Relaxed structures from a DFT study of interstitial H near the interface of Al2O3 on 4H-SiC(0001)

They can include metastable forms and reference structures, such as a clean host or a free molecule. Learned potentials proposed many of the starting structures, and made any amorphous part.

A periodic cell (Al50C75H5O81Si75, net moment 1 μB), relaxed in r2SCAN:
286
Lattice="11.0974 0 0 -0.4268 11.0892 0 0.2194 0.2714 24.2736" pbc="T T T"
C 8.177 0.773 0.116
C 10.324 3.058 0.213
C 7.313 3.721 0.204
C 4.28 4.405 0.156
C 6.488 6.629 0.205
C 0.443 8.184 0.201
C 8.686 8.891 0.239
C 5.587 9.602 0.17
C 0.059 0.068 0.285
C 5.173 1.488 0.305
C 3.433 7.486 0.269
C 2.59 10.45 0.285
C 2.211 2.311 0.369
C 1.293 5.212 0.37
C 9.462 5.957 0.418
Si 4.741 6.152 0.738
Si 6.484 0.239 0.795
Si 8.604 2.498 0.784
Si 5.606 3.241 0.83
Si 6.906 8.376 0.76
Si 9.001 10.66 0.846
Si 0.455 1.819 0.877
Si 7.732 5.425 0.89
Si 1.707 6.992 0.861
Si 3.929 9.178 0.902
Si 0.874 9.875 0.88
Si 3.49 1.049 0.978
Si 2.638 4.03 0.992
Si 10.706 4.718 1.045
Si 9.92 7.677 0.979
C 6.469 0.271 2.717
C 8.598 2.5 2.719
C 5.602 3.237 2.739
C 4.742 6.177 2.666
C 6.937 8.413 2.671
C 9.025 10.648 2.746
C 3.472 1.034 2.821
C 0.487 1.789 2.769
C 2.619 4.004 2.839
C 7.737 5.447 2.779
C 1.757 6.948 2.769
C 9.894 7.687 2.833
C 3.911 9.164 2.791
C 0.919 9.906 2.772
C 10.719 4.723 2.876
Si 5.235 7.882 3.284
Si 1.749 0.546 3.412
Si 9.867 1.285 3.389
Si 6.892 2.001 3.36
Si 3.911 2.768 3.433
Si 8.999 4.213 3.427
Si 6.025 4.959 3.374
Si 3.054 5.74 3.403
Si 8.178 7.179 3.394
Si 2.193 8.672 3.408
Si 10.301 9.424 3.416
Si 7.318 10.136 3.363
Si 4.345 10.885 3.408
Si 0.91 3.495 3.456
Si 0.069 6.46 3.457
C 5.358 7.761 5.159
C 1.733 0.566 5.296
C 9.86 1.29 5.292
C 6.881 2.002 5.272
C 3.891 2.784 5.316
C 0.909 3.505 5.332
C 9.011 4.226 5.314
C 6.037 4.944 5.278
C 3.053 5.741 5.301
C 0.071 6.459 5.334
C 8.197 7.18 5.29
C 2.125 8.673 5.293
C 10.277 9.434 5.304
C 7.298 10.139 5.269
C 4.323 10.956 5.288
H 4.6 8.496 5.419
Si 6.457 0.285 5.918
Si 3.434 1.065 5.946
Si 0.465 1.784 5.938
Si 8.574 2.509 5.926
Si 5.613 3.238 5.919
Si 2.616 4.013 5.938
Si 10.719 4.734 5.945
Si 7.737 5.464 5.92
Si 4.773 6.162 5.917
Si 1.77 6.954 5.95
Si 9.884 7.697 5.929
Si 6.935 8.409 5.91
Si 8.998 10.656 5.918
Si 0.876 9.938 5.951
Si 3.449 9.599 6.169
C 6.435 0.295 7.803
C 3.454 1.073 7.834
C 0.472 1.781 7.825
C 8.567 2.518 7.817
C 5.609 3.267 7.808
C 2.61 4.013 7.824
C 10.714 4.737 7.828
C 7.734 5.484 7.804
C 4.749 6.224 7.807
C 1.757 6.958 7.833
C 9.862 7.705 7.807
C 6.867 8.432 7.799
C 0.877 9.911 7.84
C 8.993 10.662 7.805
C 3.875 9.185 7.903
Si 8.131 0.791 8.444
Si 5.168 1.547 8.438
Si 10.277 3.005 8.443
Si 4.324 4.496 8.443
Si 9.436 5.987 8.447
Si 8.574 8.933 8.442
Si 2.181 2.293 8.462
Si 7.309 3.777 8.457
Si 1.325 5.231 8.464
Si 6.458 6.708 8.456
Si 3.462 7.444 8.466
Si 0.464 8.183 8.464
Si 5.599 9.663 8.468
Si 2.575 10.445 8.481
Si 10.703 11.14 8.45
C 8.11 0.787 10.341
C 5.17 1.555 10.31
C 10.263 2.994 10.326
C 4.323 4.493 10.34
C 9.451 6.005 10.319
C 6.461 6.706 10.345
C 8.567 8.942 10.322
C 10.714 11.128 10.333
C 2.187 2.292 10.372
C 7.316 3.801 10.374
C 1.323 5.213 10.369
C 3.45 7.444 10.363
C 0.477 8.169 10.358
C 5.582 9.659 10.374
C 2.591 10.44 10.389
Si 0.464 1.771 10.918
Si 8.546 2.508 10.905
Si 5.617 3.272 10.93
Si 10.685 4.734 10.949
Si 8.986 10.661 10.919
Si 6.398 0.299 10.989
Si 3.478 1.077 10.977
Si 2.618 4.013 10.957
Si 7.782 5.544 11.039
Si 4.76 6.223 10.957
Si 1.745 6.925 10.977
Si 9.851 7.726 10.969
Si 6.868 8.425 11.006
Si 3.868 9.172 10.965
Si 0.893 9.892 10.97
H 0.493 1.724 12.393
H 4.732 6.191 12.448
O 10.584 4.678 12.533
O 6.175 0.35 12.621
O 8.427 2.451 12.567
O 5.607 3.206 12.603
O 2.773 4.029 12.638
O 1.825 6.876 12.642
O 9.74 7.901 12.623
O 6.905 8.287 12.605
O 3.75 9.258 12.621
O 0.869 9.688 12.615
O 9.062 10.741 12.554
O 3.63 1.17 12.655
O 8.003 5.702 12.673
Al 4.243 10.832 13.482
Al 4.013 2.915 13.57
Al 8.112 7.434 13.564
Al 9.35 4.128 13.662
Al 1.999 8.491 13.688
Al 10.166 9.443 13.699
Al 9.564 1.06 13.757
Al 6.902 2.373 13.761
Al 2.549 5.437 13.934
O 10.32 2.639 14.138
O 10.483 11.136 14.413
O 7.961 1.038 14.611
O 5.145 1.967 14.646
O 7.736 3.781 14.598
O 8.694 8.92 14.622
O 2.71 10.155 14.604
O 3.934 4.409 14.734
O 2.875 7.098 14.734
O 0.463 8.754 14.784
O 2.035 1.707 14.881
Al 1.098 11.082 14.874
O 1.262 4.571 14.963
O 9.759 5.253 15.05
Al 0.702 2.824 15.056
O 5.151 10.47 15.137
O 7.614 6.83 15.241
Al 7.937 5.148 15.733
Al 6.687 11.185 15.78
Al 0.132 5.509 15.981
Al 3.823 9.623 16.068
Al 8.144 8.39 16.224
Al 4.744 1.389 16.251
Al 4.444 4.409 16.419
Al 2.843 7.173 16.492
O 10.954 2.401 16.631
O 0.979 6.897 16.642
Al 0.372 8.624 16.609
O 0.588 10.69 16.615
O 6.235 4.395 16.761
O 4.534 8.01 16.821
O 6.402 1.385 16.898
O 2.315 8.894 16.852
O 7.365 10.017 16.9
O 3.471 11.132 17.026
O 4.057 2.788 17.136
O 9.701 8.461 17.154
O 8.887 5.071 17.317
O 3.257 5.545 17.269
Al 0.231 0.955 17.56
O 0.343 4.711 17.636
Al 6.851 2.954 17.69
O 7.292 7.447 17.716
Al 10.035 3.577 17.751
Al 1.92 10.455 17.855
O 8.529 2.629 18.088
Al 5.628 7.778 18.203
O 1.844 1.115 18.375
Al 1.877 5.178 18.408
Al 8.649 6.485 18.359
O 9.654 11.226 18.536
Al 3.283 2.125 18.577
O 0.582 9.073 18.612
Al 7.121 10.312 18.683
O 5.542 9.482 18.885
Al 9.901 9.082 18.98
O 10.634 2.616 19.229
O 2.383 3.567 19.2
Al 9.15 1.463 19.398
O 6.163 3.457 19.354
O 9.83 7.242 19.422
O 2.69 10.009 19.354
O 4.605 1.188 19.468
O 5.36 6.455 19.509
O 7.369 0.81 19.555
O 8.184 9.295 19.608
O 1.694 6.441 19.679
Al 4.307 10.471 19.667
O 8.138 5.511 19.762
Al 1.783 8.421 19.826
Al 6.478 5.113 19.935
Al 1.018 2.833 20.103
Al 5.926 2.04 20.447
O 3.387 8.13 20.595
Al 9.441 6.282 20.919
O 10.211 9.705 20.924
O 1.524 1.36 21.031
Al 4.427 6.887 21.052
O 9.623 1.16 21.198
O 0.683 4.175 21.18
Al 1.512 5.806 21.422
Al 8.528 9.182 21.4
O 4.521 10.326 21.43
Al 11.162 0.259 21.481
O 1.371 9.085 21.515
O 4.427 2.544 21.597
O 3.426 5.463 21.593
O 11.031 6.837 21.733
O 8.293 7.394 21.711
O 7.21 2.332 21.787
O 6.452 5.138 21.773
O 5.734 7.873 21.844
O 9.256 4.684 22.01
Al 3.032 9.327 22.034
O 7.28 10.352 21.965
Al 2.987 1.428 22.121
Al 8.266 0.937 22.376
Al 7.663 3.949 22.512
Al 0.011 8.509 22.529
Al 5.761 9.592 22.477
Al 3.94 4.05 22.603
Al 6.891 6.777 22.554
Al 10.85 4.191 22.727
O 2.766 10.948 23.033
O 0.406 0.354 23.134
O 3.524 8.032 23.116
O 9.393 9.149 23.101
O 2.603 2.805 23.167
O 1.236 5.245 23.213
H 5.364 1.75 23.485
H 9.735 6.277 23.605

A periodic cell (Al50C75H5O81Si75, charge +1), relaxed in r2SCAN:
286
Lattice="11.0974 0 0 -0.4268 11.0892 0 0.2194 0.2714 24.2736" pbc="T T T"
C 8.172 0.784 0.115
C 10.32 3.067 0.218
C 7.307 3.732 0.205
C 4.272 4.412 0.155
C 6.482 6.639 0.195
C 0.433 8.193 0.2
C 8.687 8.904 0.235
C 5.581 9.617 0.152
C 0.052 0.08 0.285
C 5.167 1.503 0.309
C 3.422 7.5 0.251
C 2.572 10.473 0.251
C 2.206 2.323 0.369
C 1.286 5.222 0.37
C 9.454 5.965 0.421
Si 4.73 6.156 0.693
Si 6.909 8.392 0.714
Si 6.481 0.257 0.789
Si 8.601 2.508 0.784
Si 5.604 3.255 0.833
Si 3.899 9.214 0.833
Si 8.996 10.675 0.845
Si 0.452 1.828 0.879
Si 7.726 5.431 0.887
Si 1.695 7.001 0.856
Si 0.863 9.884 0.871
Si 3.483 1.062 0.972
Si 2.629 4.04 0.993
Si 10.699 4.725 1.047
Si 9.913 7.683 0.978
C 6.464 0.287 2.718
C 8.594 2.51 2.722
C 5.595 3.262 2.747
C 4.731 6.204 2.659
C 6.937 8.438 2.667
C 3.881 9.207 2.731
C 9.021 10.656 2.748
C 3.469 1.043 2.821
C 0.488 1.793 2.776
C 2.618 4.015 2.844
C 7.726 5.459 2.781
C 1.748 6.955 2.772
C 9.878 7.695 2.835
C 0.914 9.912 2.769
C 10.713 4.729 2.88
Si 5.207 7.958 2.96
Si 1.75 0.547 3.418
Si 9.866 1.294 3.393
Si 6.888 2.021 3.365
Si 3.908 2.776 3.435
Si 8.993 4.22 3.432
Si 6.019 4.983 3.388
Si 3.036 5.747 3.414
Si 8.168 7.179 3.4
Si 2.177 8.676 3.408
Si 10.296 9.429 3.416
Si 7.317 10.169 3.37
Si 4.344 10.907 3.412
Si 0.905 3.5 3.461
Si 0.055 6.464 3.461
H 4.724 7.601 4.523
C 1.752 0.544 5.307
C 9.861 1.289 5.294
C 6.874 2.016 5.276
C 3.895 2.764 5.319
C 0.905 3.498 5.337
C 8.998 4.234 5.319
C 6.007 4.99 5.295
C 3.048 5.732 5.317
C 0.054 6.46 5.337
C 8.15 7.196 5.291
C 2.186 8.677 5.306
C 10.292 9.427 5.303
C 7.299 10.143 5.271
C 4.317 10.889 5.302
C 5.137 7.922 5.496
Si 6.452 0.291 5.922
Si 3.458 1.038 5.936
Si 0.471 1.771 5.944
Si 8.573 2.51 5.934
Si 5.604 3.251 5.931
Si 2.611 3.993 5.949
Si 7.723 5.472 5.935
Si 9.865 7.699 5.934
Si 6.904 8.431 5.936
Si 0.898 9.911 5.939
Si 9.008 10.653 5.923
Si 10.713 4.73 5.953
Si 4.732 6.151 6.035
Si 1.758 6.953 5.958
Si 3.849 9.204 5.997
C 6.44 0.285 7.805
C 3.458 1.036 7.817
C 0.473 1.767 7.824
C 8.566 2.511 7.82
C 5.605 3.259 7.817
C 2.611 3.992 7.833
C 10.712 4.728 7.832
C 7.728 5.479 7.814
C 1.756 6.943 7.838
C 9.857 7.699 7.809
C 6.861 8.425 7.817
C 0.902 9.897 7.822
C 8.998 10.65 7.806
C 4.737 6.193 7.883
C 3.871 9.177 7.865
Si 8.135 0.782 8.45
Si 5.171 1.53 8.44
Si 10.278 2.994 8.449
Si 10.714 11.125 8.446
Si 2.183 2.267 8.461
Si 7.307 3.767 8.47
Si 4.317 4.467 8.485
Si 1.324 5.215 8.474
Si 9.435 5.978 8.457
Si 6.458 6.696 8.487
Si 3.452 7.44 8.494
Si 0.467 8.171 8.464
Si 8.573 8.925 8.454
Si 5.591 9.658 8.482
Si 2.594 10.414 8.485
C 8.113 0.776 10.342
C 5.17 1.542 10.309
C 10.265 2.981 10.328
C 9.45 5.995 10.325
C 8.566 8.932 10.328
C 10.719 11.11 10.327
C 2.19 2.272 10.368
C 7.314 3.79 10.383
C 4.319 4.473 10.368
C 1.324 5.199 10.374
C 6.461 6.696 10.366
C 3.448 7.435 10.381
C 0.476 8.157 10.355
C 5.58 9.647 10.382
C 2.599 10.42 10.38
Si 0.467 1.754 10.917
Si 8.548 2.497 10.912
Si 5.616 3.255 10.949
Si 8.99 10.651 10.924
Si 6.4 0.288 10.995
Si 3.481 1.06 10.977
Si 2.613 3.993 10.972
Si 10.685 4.722 10.954
Si 4.757 6.209 10.976
Si 1.741 6.912 10.988
Si 9.851 7.716 10.975
Si 6.869 8.417 11.019
Si 3.87 9.16 10.982
Si 0.896 9.876 10.969
Si 7.784 5.532 11.054
H 0.497 1.707 12.39
O 10.583 4.671 12.537
H 4.728 6.183 12.467
O 6.177 0.341 12.623
O 8.426 2.44 12.57
O 5.601 3.187 12.616
O 2.757 4.008 12.649
O 1.82 6.865 12.648
O 9.743 7.894 12.626
O 6.907 8.284 12.616
O 3.751 9.253 12.632
O 0.877 9.677 12.611
O 9.069 10.737 12.555
O 3.626 1.15 12.65
O 8.008 5.694 12.683
Al 4.248 10.829 13.495
Al 3.992 2.894 13.588
Al 8.117 7.433 13.574
Al 9.35 4.127 13.67
Al 2 8.485 13.695
Al 10.174 9.439 13.705
Al 9.568 1.056 13.761
Al 6.903 2.367 13.768
Al 2.549 5.432 13.941
O 10.323 2.636 14.137
O 10.498 11.136 14.407
O 7.963 1.033 14.613
O 5.135 1.942 14.647
O 7.736 3.775 14.603
O 8.7 8.92 14.624
O 2.71 10.159 14.611
O 3.932 4.402 14.736
O 2.877 7.097 14.736
O 0.464 8.741 14.785
O 2.05 1.725 14.868
Al 1.111 11.098 14.874
O 1.26 4.576 14.967
Al 0.704 2.831 15.054
O 9.757 5.252 15.055
O 5.157 10.456 15.141
O 7.614 6.832 15.247
Al 7.931 5.147 15.736
Al 6.688 11.18 15.781
Al 0.131 5.515 15.983
Al 3.827 9.621 16.072
Al 8.146 8.391 16.225
Al 4.744 1.388 16.261
Al 4.444 4.412 16.42
Al 2.847 7.173 16.494
O 10.959 2.403 16.63
Al 0.377 8.623 16.608
O 0.596 10.698 16.611
O 0.985 6.896 16.652
O 6.236 4.399 16.758
O 4.537 8.01 16.821
O 6.404 1.383 16.9
O 2.317 8.895 16.86
O 7.371 10.019 16.903
O 3.478 11.128 17.037
O 4.059 2.792 17.138
O 9.705 8.462 17.153
O 8.88 5.069 17.322
O 3.259 5.547 17.271
Al 0.234 0.958 17.557
O 0.337 4.715 17.637
Al 6.854 2.955 17.681
Al 10.032 3.579 17.745
O 7.297 7.452 17.721
Al 1.92 10.461 17.857
O 8.53 2.623 18.078
Al 5.632 7.783 18.197
O 1.844 1.123 18.375
Al 1.871 5.188 18.401
Al 8.654 6.488 18.358
O 9.661 11.227 18.54
Al 3.279 2.137 18.577
O 0.581 9.081 18.609
Al 7.12 10.318 18.681
O 5.542 9.486 18.883
Al 9.9 9.089 18.967
O 10.627 2.624 19.23
O 2.379 3.578 19.201
O 6.171 3.459 19.349
Al 9.151 1.468 19.392
O 9.83 7.251 19.424
O 2.681 10.025 19.366
O 4.601 1.2 19.469
O 5.365 6.454 19.501
O 7.366 0.816 19.56
O 8.188 9.308 19.608
Al 4.304 10.483 19.649
O 1.689 6.448 19.679
O 8.142 5.517 19.767
Al 1.781 8.42 19.814
Al 6.483 5.113 19.925
Al 1.012 2.844 20.095
Al 5.933 2.041 20.436
O 3.393 8.137 20.575
Al 9.439 6.288 20.916
O 10.216 9.708 20.942
O 1.516 1.374 21.03
Al 4.426 6.888 21.027
O 9.62 1.167 21.197
O 0.681 4.181 21.182
Al 1.505 5.815 21.417
Al 8.529 9.19 21.393
O 4.519 10.338 21.419
Al 11.159 0.271 21.479
O 1.372 9.073 21.508
O 4.426 2.558 21.595
O 3.422 5.477 21.595
O 11.023 6.837 21.739
O 8.292 7.404 21.712
O 7.205 2.337 21.791
O 6.448 5.141 21.77
O 5.724 7.875 21.842
O 9.251 4.689 22.017
Al 3.031 9.338 22
O 7.282 10.357 21.966
Al 2.985 1.447 22.103
Al 8.264 0.945 22.368
Al 5.759 9.599 22.449
Al 7.659 3.954 22.507
Al 6.888 6.779 22.536
Al 0.003 8.518 22.513
Al 3.936 4.06 22.592
Al 10.847 4.196 22.724
O 2.749 10.965 23.012
O 0.394 0.364 23.136
O 3.508 8.054 23.105
O 9.387 9.157 23.106
O 2.603 2.814 23.17
O 1.233 5.249 23.218
H 5.36 1.773 23.488
H 9.728 6.281 23.607

A periodic cell (Al50C75H5O81Si75, charge +1), relaxed in r2SCAN:
286
Lattice="11.0974 0 0 -0.4268 11.0892 0 0.2194 0.2714 24.2736" pbc="T T T"
C 8.171 0.783 0.115
C 10.319 3.066 0.216
C 7.307 3.731 0.204
C 4.274 4.419 0.163
C 6.479 6.64 0.208
C 0.431 8.193 0.202
C 8.674 8.9 0.247
C 5.579 9.614 0.167
C 0.051 0.077 0.287
C 5.167 1.501 0.307
C 3.423 7.499 0.272
C 2.581 10.463 0.275
C 2.206 2.321 0.369
C 1.286 5.222 0.37
C 9.454 5.965 0.42
Si 4.733 6.167 0.737
Si 6.479 0.252 0.788
Si 8.6 2.507 0.78
Si 5.602 3.254 0.827
Si 6.892 8.387 0.756
Si 8.993 10.67 0.844
Si 0.451 1.827 0.874
Si 7.725 5.433 0.887
Si 1.696 7.003 0.857
Si 3.916 9.196 0.882
Si 0.866 9.883 0.872
Si 3.483 1.059 0.972
Si 2.631 4.04 0.989
Si 10.698 4.726 1.043
Si 9.909 7.685 0.977
C 6.463 0.285 2.718
C 8.594 2.51 2.72
C 5.596 3.253 2.741
C 4.735 6.204 2.687
C 6.921 8.43 2.685
C 9.018 10.657 2.749
C 3.467 1.044 2.822
C 0.485 1.793 2.774
C 2.613 4.012 2.84
C 7.727 5.458 2.78
C 1.747 6.958 2.776
C 9.877 7.694 2.837
C 3.896 9.188 2.771
C 0.909 9.915 2.772
C 10.713 4.731 2.877
Si 5.218 7.926 3.253
Si 1.748 0.55 3.411
Si 9.863 1.294 3.387
Si 6.889 2.017 3.356
Si 3.907 2.777 3.426
Si 8.992 4.223 3.425
Si 6.017 4.974 3.373
Si 3.042 5.743 3.402
Si 8.158 7.188 3.391
Si 2.179 8.686 3.396
Si 10.292 9.43 3.409
Si 7.313 10.155 3.36
Si 4.341 10.901 3.398
Si 0.903 3.501 3.454
Si 0.054 6.466 3.455
H 4.06 7.851 5.013
C 5.148 7.885 5.222
C 1.749 0.55 5.304
C 9.859 1.292 5.291
C 6.88 2.019 5.27
C 3.895 2.775 5.313
C 0.903 3.503 5.332
C 9.003 4.24 5.314
C 6.026 4.962 5.28
C 3.043 5.735 5.309
C 0.046 6.469 5.334
C 8.12 7.206 5.292
C 2.191 8.691 5.312
C 10.286 9.43 5.301
C 7.288 10.15 5.269
C 4.324 10.924 5.296
Si 6.462 0.31 5.92
Si 3.449 1.062 5.932
Si 0.468 1.778 5.939
Si 8.576 2.517 5.929
Si 5.61 3.245 5.923
Si 2.607 4 5.941
Si 10.713 4.735 5.948
Si 7.725 5.471 5.928
Si 9.851 7.706 5.93
Si 6.883 8.456 5.933
Si 0.887 9.921 5.937
Si 9.004 10.659 5.92
Si 4.76 6.129 5.956
Si 1.75 6.955 5.958
Si 3.828 9.305 6.007
C 6.441 0.297 7.801
C 3.457 1.045 7.812
C 0.473 1.775 7.821
C 8.567 2.518 7.816
C 5.606 3.265 7.809
C 2.61 4.001 7.825
C 10.712 4.735 7.828
C 7.729 5.484 7.807
C 4.745 6.216 7.822
C 1.753 6.949 7.832
C 9.853 7.705 7.803
C 6.849 8.433 7.801
C 3.884 9.181 7.845
C 0.9 9.904 7.818
C 8.997 10.658 7.802
Si 8.137 0.792 8.448
Si 5.171 1.54 8.437
Si 10.278 3.001 8.446
Si 8.571 8.933 8.444
Si 10.713 11.134 8.444
Si 2.182 2.277 8.457
Si 7.308 3.774 8.465
Si 4.32 4.484 8.458
Si 1.323 5.22 8.469
Si 9.434 5.984 8.452
Si 6.457 6.702 8.468
Si 3.455 7.441 8.467
Si 0.463 8.177 8.459
Si 5.597 9.673 8.479
Si 2.589 10.426 8.477
C 8.113 0.784 10.338
C 5.17 1.552 10.303
C 10.265 2.987 10.324
C 4.321 4.487 10.346
C 9.449 6.002 10.319
C 6.459 6.705 10.347
C 0.474 8.163 10.348
C 8.562 8.938 10.317
C 10.719 11.117 10.324
C 2.192 2.28 10.363
C 7.314 3.798 10.377
C 1.323 5.206 10.369
C 3.451 7.444 10.357
C 5.58 9.657 10.371
C 2.601 10.424 10.367
Si 0.468 1.762 10.914
Si 8.548 2.505 10.909
Si 5.615 3.267 10.94
Si 8.989 10.658 10.919
Si 6.4 0.298 10.99
Si 3.482 1.067 10.971
Si 2.616 4.003 10.962
Si 10.683 4.729 10.951
Si 7.78 5.542 11.045
Si 4.758 6.219 10.96
Si 1.743 6.92 10.976
Si 9.848 7.722 10.969
Si 6.867 8.424 11.008
Si 3.872 9.166 10.971
Si 0.896 9.881 10.963
H 0.501 1.714 12.387
H 4.727 6.196 12.449
O 10.576 4.676 12.533
O 9.066 10.74 12.55
O 6.177 0.347 12.617
O 3.626 1.151 12.643
O 8.426 2.446 12.566
O 5.597 3.194 12.607
O 2.765 4.017 12.639
O 1.827 6.875 12.636
O 9.739 7.902 12.618
O 6.903 8.292 12.604
O 3.757 9.257 12.618
O 0.882 9.68 12.603
O 7.995 5.71 12.672
Al 4.249 10.829 13.49
Al 3.993 2.897 13.583
Al 8.108 7.437 13.569
Al 9.354 4.121 13.673
Al 1.996 8.487 13.692
Al 10.17 9.44 13.704
Al 9.567 1.055 13.76
Al 6.901 2.37 13.765
Al 2.55 5.432 13.941
O 10.326 2.634 14.134
O 10.499 11.135 14.401
O 7.962 1.034 14.609
O 5.136 1.944 14.64
O 7.736 3.779 14.595
O 8.694 8.922 14.619
O 2.711 10.156 14.6
O 3.931 4.401 14.734
O 2.874 7.095 14.731
O 0.461 8.744 14.779
O 2.052 1.724 14.86
Al 1.111 11.097 14.874
O 1.258 4.574 14.961
Al 0.706 2.828 15.055
O 9.757 5.25 15.052
O 5.158 10.455 15.133
O 7.613 6.832 15.241
Al 7.931 5.148 15.735
Al 6.688 11.181 15.779
Al 0.13 5.512 15.984
Al 3.828 9.621 16.068
Al 8.145 8.391 16.224
Al 4.745 1.391 16.258
Al 4.444 4.412 16.42
Al 2.844 7.174 16.492
O 10.961 2.4 16.628
O 0.981 6.898 16.645
Al 0.375 8.624 16.606
O 0.595 10.7 16.609
O 6.237 4.396 16.755
O 4.534 8.01 16.82
O 2.314 8.896 16.848
O 6.404 1.386 16.895
O 7.368 10.018 16.901
O 3.476 11.13 17.023
O 4.058 2.791 17.137
O 9.704 8.466 17.149
O 8.883 5.069 17.318
O 3.257 5.546 17.267
Al 0.236 0.959 17.565
O 0.34 4.712 17.636
Al 6.855 2.955 17.686
Al 10.036 3.577 17.747
O 7.295 7.45 17.717
Al 1.923 10.458 17.853
O 8.532 2.625 18.082
Al 5.63 7.781 18.199
O 1.849 1.117 18.376
Al 1.875 5.184 18.405
Al 8.648 6.484 18.359
O 9.662 11.223 18.541
Al 3.283 2.133 18.58
O 0.581 9.08 18.61
Al 7.119 10.315 18.683
O 5.542 9.483 18.886
Al 9.899 9.086 18.97
O 10.636 2.614 19.225
O 2.382 3.573 19.202
Al 9.152 1.464 19.395
O 6.167 3.459 19.35
O 9.827 7.247 19.42
O 2.692 10.01 19.351
O 4.603 1.193 19.47
O 5.361 6.457 19.505
O 7.368 0.815 19.557
O 8.186 9.304 19.609
O 1.691 6.447 19.677
Al 4.307 10.476 19.662
O 8.139 5.513 19.766
Al 1.781 8.425 19.822
Al 6.478 5.114 19.932
Al 1.017 2.84 20.102
Al 5.931 2.042 20.441
O 3.383 8.133 20.597
Al 9.438 6.289 20.918
O 10.21 9.701 20.947
O 1.522 1.368 21.035
Al 4.426 6.888 21.04
O 9.623 1.163 21.198
O 0.681 4.181 21.181
Al 1.508 5.815 21.418
Al 8.52 9.186 21.399
O 4.514 10.334 21.429
Al 11.162 0.264 21.481
O 1.369 9.092 21.514
O 4.429 2.555 21.598
O 3.423 5.472 21.596
O 11.026 6.843 21.735
O 8.287 7.398 21.713
O 7.208 2.337 21.789
O 6.445 5.142 21.775
O 5.725 7.877 21.847
O 9.252 4.689 22.015
Al 3.029 9.332 22.026
O 7.274 10.358 21.966
Al 2.99 1.439 22.113
Al 8.264 0.942 22.369
Al 7.66 3.955 22.507
Al -0.003 8.525 22.514
Al 5.755 9.598 22.468
Al 3.941 4.061 22.599
Al 6.884 6.781 22.551
Al 10.847 4.197 22.724
O 2.759 10.96 23.03
O 0.394 0.355 23.138
O 3.515 8.048 23.123
O 9.375 9.152 23.112
O 2.606 2.813 23.17
O 1.231 5.252 23.217
H 5.358 1.765 23.486
H 9.728 6.284 23.606
